DFT results

CrInPd₆ in P4/mmm, Pd_In[0] center, 32-atom supercell, referenced to the pure elements; GGA-PBEsol; defect formation energy: 1.68 eV
Ga₂PdPt₃Y₂ in P3m1, Ga_Pd[0] center, 32-atom supercell, referenced to the pure elements; r2SCAN meta-GGA; defect formation energy: 0.47 eV
Au₂Cu₃InSn₆ in Cm, Au_Cu[0] center (next to 1 Cu, 1 In and 6 Sn), 36-atom supercell, referenced to the pure elements; HSE06 hybrid DFT (remark: doubtful: it includes the strain energy of another functional's geometry); defect formation energy: -0.25 eV
Co₃Si₅V in I-4m2, Oᵢ[0] center, 36-atom supercell, referenced to the pure elements; GGA-PBEsol; defect formation energy: -0.84 eV